Computed values

When NMe3 adsorbed on amorphous Si3N4 with 4.3 NH2 and 4.3 NH per nm² (coverage 0.86 per nm², intact) is calculated with r²SCAN+rVV10 (remark: one small patch, and a learned potential made the glass; the surface is metastable, as it has a lower form), the deformation energy of the surface is 0.11 eV, the adsorbate distortion energy is 0.01 eV, the adsorbate-slab interaction energy, excluding deformation energies is -0.68 eV and the Ec^nl contribution to E_ads is -0.28 eV.
We ran rev-vdW-DF2 on CCCHCC on Ru(10-11) and found that its shortest C–Ru bond length between adsorbate and surface is 2.03 Å, its longest intra-adsorbate C-C bond length is 1.46 Å and its length of the C–H bond in the adsorbed state is 1.10 Å.
When Hf0.5Zr0.5O2 (polar orthorhombic Pca2₁) doped with Y on 12.5% of the cation sublattice and charge-balanced by vacancies on 3.12% of O sites ((111) film at 0% biaxial strain, one quasi-random Hf14Zr14Y4O62 cell, single domain, axis 1 the long one and 3 along the polarization as counted from fluorite) is calculated with PBEsol (remark: not checked against measurements), the second-order elastic constant C44 is 68 GPa, the second-order elastic constant C55 is 57 GPa and the second-order elastic constant C66 is 93 GPa.
When CF2C(O)O adsorbed on Rh(211) is calculated with r²SCAN+rVV10//rev-vdW-DF2 (remark: the same calculation in rev-vdW-DF2 missed its lab check; the slab's lower magnetic state isn't used), the formation energy ΔEf with respect to gaseous H2O, CH4, HF and H2 is 3.54 eV.
When the aqueous equilibrium [Ce(OH)3(H2O)4]⁺ ⇌ [Ce(OH)4(H2O)2] + H2O + H⁺ is calculated with PBE0-D3(BJ)/SMD//B3LYP-D4 with 12 explicit outer waters (remark: the same calculation in ωB97M-V/SMD missed its lab check; the method's mean absolute error on like measurements is 2.2 log units), the acid dissociation exponent at 25 °C is 8.6.
We ran ωB97M-V/SMD//B3LYP-D4 on the aqueous reaction of H2O2 with Ge(OH)3-GeH3 (a model cluster for germanium) that oxidizes the Ge–Ge bond (3 further explicit waters, etchant at 1 mol/L, an alternative to the lowest path found, multistep oxidation) (remark: this method missed its lab check; probably too high, as this functional overestimates saddles with a long O-O bond; ωB97M-V's barriers for Ge and SiGe are far above those from measured etch rates) and found that its effective activation Gibbs energy at 25 °C (maximum rise above the lowest preceding minimum, reactants included) is 148.6 kJ mol⁻¹.
When the reaction HfI4 → HfI3* + I* (opening one of the surface's Si-Si bonds) on Si(100)-(2×1), with one H on each dimer atom (1.18 nm² cell, gas at 10 Pa) is calculated with transition-state theory on optB88-vdW//r²SCAN+rVV10 (remark: r2SCAN+rVV10 missed its lab check on sticking probabilities; a lower path may exist; the product can fall back, so it assumes a further step that takes 1 s; with estimated vibrations), the lg(r_net / s⁻¹) per site, competing pathways excluded, T = 150 °C is -33.2, the lg(r_net / s⁻¹) per site, competing pathways excluded, T = 250 °C is -29.7, the lg(r_net / s⁻¹) per site, competing pathways excluded, T = 350 °C is -27.3 and the lg(r_net / s⁻¹) per site, competing pathways excluded, T = 450 °C is -25.5.
When the 180° domain wall on (100) in tetragonal PbTiO3 (with a and b clamped to SrTiO3) is calculated with r2SCAN (remark: the same calculation in r2SCAN+rVV10 missed its lab check), the wall width 2ξ of a tanh profile is 2.4 Å.
We ran r²SCAN+rVV10 on the ligand transfer F* + Hacac → acac* + HF, which hands acac to a top Al atom (originally bonded to 6 F) on α-AlF3(01-12) at its sixfold site (1.92 nm² cell) (remark: this method missed its lab check on barriers; a lower path may exist; the barrier may be largely the molecule's release from another site) and found that its ΔE‡ relative to the adsorbed state is 2.15 eV, its transition-state energy vs. reactants at infinite separation is -0.26 eV and its ETS − E_products(ads) is 2.12 eV.
We ran r2SCAN on the 60° perfect dislocation in BN (boron nitride) (F-43m, No. 216) (Burgers vector 1/2⟨110⟩, line along ⟨110⟩, glide plane (111), lowest core structure found, dipole array with cores 12 Å apart) (remark: not checked against measurements) and found that its d_min(B-N) at the B core is 1.43 Å, its maximum B–N bond length at the B core is 1.72 Å and its length of the B-B bond at the B dislocation core is 1.70 Å.
We ran rev-vdW-DF2 on Co(CH2CHCH2)(CO)2 adsorbed on the CO-precovered (3.8 nm⁻²), Co/Si-terminated CoSi(100) surface (1.56 nm² cell) (remark: this method missed its lab check on clean surfaces; an adsorbed state may be short-lived) and found that its formation energy referenced to solid Co and gas-phase CH4, H2O and H2 is 4.36 eV.
We ran HSE06 ΔSCF on r²SCAN geometries on an O atom (neighbours Ga at 1.93 Å (which has 4 O), Ga at 1.96 Å (4 O), Ga at 1.97 Å (4 O), Ga at 2.13 Å (5 O); 2.21 Å from the defect) at an O vacancy (charge +2; the missing O was bonded to 2 Ga and 1 Zn; nearest metals Ga at 1.8 Å, Zn at 2.0 Å, Ga at 2.1 Å, Ga at 3.3 Å and Ga at 3.7 Å) in amorphous InGaZnO4 of low density (5.53 g/cm³) (remark: not checked against measurements; a learned potential made the glass; without the cell's charged background, about 0.2 eV higher per unit of positive charge) and found that its O 1s XPS binding energy shift vs. the mean over O atoms in the defect-free film is 1.58 eV.
We ran RPBE + Boltzmann transport with electron-phonon scattering on fcc gold and found that its phonon-limited electrical resistivity at 295 K is 3.29 μΩ-cm and its phonon-limited electron mean free path at 295 K, calculated as ρλ divided by the phonon-limited resistivity is 26.8 nm.
We ran r²SCAN-D4//ωB97X-D3(BJ) on the reaction TiF3(NH3)(g) + e⁻ → TiF3(g) + NH3⁺(g) + 2e⁻ (remark: not checked against measurements) and found that its minimum energy thermochemically required for the reaction at 0 K is 10.79 eV.
We ran r²SCAN ΔSCF on r²SCAN+rVV10 geometries on a Zr atom (bonded to 4 Cl, and to 5 Cu of the surface) of intact adsorbed ZrCl4 on bare Cu(111) (coverage 1.14 per nm²) (remark: its lab check passed, but had no case like this; its calibration, in a metal, may not carry over; less sure for a transition metal in a compound) and found that its binding energy Eb of the zirconium 3d5/2 level with respect to the Fermi energy after calibration to one experimental line is 180.59 eV.
We ran CCSD(T)//ωB97X-D3(BJ) on the dissociative attachment process e + SbH2(SH) → H⁻ + SbH(SH) in the gas phase (remark: not checked against measurements) and found that its minimum energy thermochemically required for the reaction at 0 K is 1.94 eV.
We ran rev-vdW-DF2 on r²SCAN+rVV10 geometries on one Pt atom on defect-free freestanding single-layer 1T-TiS2 (remark: the same calculation in r2SCAN+rVV10 missed its lab check) and found that its −ΔE_ads at the most stable site, relative to the free atom is 4.66 eV and its ΔETS for atom permeation, referenced to the gas-phase atom is -2.84 eV.
When the reaction cyclo[CCHCHCHCHCH]* → CHCHCHCHCHC* on Si-terminated tetragonal MoSi2(112) is calculated with rev-vdW-DF2 (remark: not checked against measurements), the ΔE_rxn (species adsorbed separately) is 0.72 eV.
When an O atom (bonded to 2 In and 1 Ga at 1.81 to 2.06 Å) in amorphous indium-gallium oxide (1:2 In:Ga) (defect-free, quenched sample 2) is calculated with r²SCAN with semicore states (remark: such values missed their lab check; a learned potential made the glass), the ¹⁷O QCC (C_Q) is 5.20 MHz.
When the 180° domain wall on (11-20) in wurtzite GaN (the armchair inversion boundary, at +5% biaxial strain across the polar axis) is calculated with r2SCAN (remark: not checked against measurements), the EDW is 273 mJ/m², the Peierls energy barrier for one-step translation of the whole domain wall is 229.1 mJ/m² and the polarisation difference between the two domains separated by the wall is 234.5 μC/cm².
We ran LAK on r²SCAN geometries on an O atom (bonded to 2 In and 2 Zn; 2.63 Å from the defect) at an O vacancy (charge +2; the missing O was bonded to 4 In; nearest metals In at 2.2 Å, In at 2.5 Å, In at 2.6 Å, In at 2.6 Å and Zn at 2.9 Å) in amorphous indium-zinc oxide (1:3 In:Zn) (remark: such values missed their lab check; a learned potential made the glass) and found that its ¹⁷O QCC (C_Q) is 3.68 MHz.
We ran CCSD(T)//ωB97X-D3(BJ) on gaseous SiH(OEt) (name: ethoxohydridosilicon) (remark: not checked against measurements) and found that its vertical ionization potential is 8.92 eV, its AIE is 8.35 eV, its vertical electron affinity EA_v is 0.16 eV, its EA (adiabatic) is 0.34 eV and its vertical detachment energy of the anion is 0.45 eV.
We ran r²SCAN-D4//ωB97X-D3(BJ) on the gas-phase dissociative electron attachment e⁻ + InMe2(NC4H8) → InMe2⁻ + NC4H8 (ligand: pyrrolidino) (remark: not checked against measurements) and found that its minimum energy thermochemically required for the reaction at 0 K is 1.19 eV.
We ran HSE06 on r²SCAN geometries on an O atom (bonded to 2 Ga and 1 Zn; 3.65 Å from the defect) at an O vacancy holding one H (charge +1; as H on metal; the missing O was bonded to 1 In, 1 Ga and 1 Zn; nearest metals Ga at 1.8 Å, Zn at 1.9 Å, In at 2.2 Å, In at 3.5 Å and Ga at 3.5 Å) in amorphous In-Ga-Zn-O (In:Ga:Zn = 2:1:2) (remark: such values missed their lab check; a learned potential made the glass) and found that its ¹⁷O QCC (C_Q) is 4.59 MHz.